Q: What does perturbation theory (r2SCAN) give for Mg17HgSi9 (space group R3) (temperature: 300, bands: hse06, carriers: holes, doping: 19)?
A: The ε_∞ used in AMSET is 14.6.

Q: What does perturbation theory (r2SCAN) give for AsGaGe₂Te₆ (space group R3) (temperature: 600, bands: hse06, carriers: holes, doping: 19)?
A: The ε_∞ used in AMSET is 17.8.

Task: estimate the perturbation theory (r2SCAN) result for B₂BaSe₆ (space group Cmce) (temperature: 300, bands: hse06, carriers: holes, doping: 19).
Answer: ε_∞ used in AMSET 5.9

Q: What does perturbation theory (r2SCAN) give for BaSe₂ (space group I4/mcm) (temperature: 600, bands: hse06, carriers: electrons, doping: 19)?
A: The ε_∞ used in AMSET is 5.9.

Q: What does perturbation theory (r2SCAN) give for In₂KTe₄Tl (space group I422) (temperature: 600, bands: hse06, carriers: electrons, doping: 19)?
A: The ε_∞ used in AMSET is 9.1.

Task: estimate the perturbation theory (r2SCAN) result for As₂S₂Se (space group P2₁/c).
Answer: ε_∞ used in AMSET 8.3

Q: What does perturbation theory (r2SCAN) give for AuBaSbSr (space group P4/nmm) (temperature: 300, bands: hse06, carriers: holes, doping: 19)?
A: The ε_∞ used in AMSET is 16.1.

Task: estimate the perturbation theory (r2SCAN) result for S₄Sn₅Te (space group Cc) (temperature: 600, bands: hse06, carriers: holes, doping: 19).
Answer: ε_∞ used in AMSET 11.6

Task: estimate the perturbation theory (r2SCAN) result for Cu2HgZn2Si2Te8 (space group P-4) (temperature: 600, bands: hse06, carriers: holes, doping: 19).
Answer: ε_∞ used in AMSET 10.4

Q: What does perturbation theory (r2SCAN) give for Ag₃AuGa₂In₂Te₈ (space group P4̄)?
A: The ε_∞ used in AMSET is 11.1.

Q: What does perturbation theory (r2SCAN) give for W7MoTe16 (space group P-6m2) (temperature: 900, bands: hse06, carriers: electrons, doping: 19)?
A: The ε_∞ used in AMSET is 14.5.

Task: estimate the perturbation theory (r2SCAN+U) result for NiO₃Zn (space group R3̄) (temperature: 600, bands: hse06, carriers: electrons, doping: 21).
Answer: ε_∞ used in AMSET 9.8